Computed values

[revPBE] W3Mo2 (C2/m), (100) surface, 6.4 Å film: DOS within ~0.2 eV of E_F = 0.969 states/eV per atom
[DFT-r2SCAN] Zr2CN (R-3m), neutral missing C atom, 28-atom cell, from the pure elements (remark: doubtful: it includes the strain energy of another functional's geometry): formation energy E_f = 1.99 eV
[DFT-PBE] ordered WS1.5Se0.5 (Cm), free-standing 2D crystal, 3 layers (remark: doubtful): ionisation energy = 5.52 eV
[MACE-MPA-0+D3(BJ) (machine-learned potential)] alpha-quartz SiO2, neutral O self-interstitial, 27-atom cell, O-rich: formation energy E_f = 2.08 eV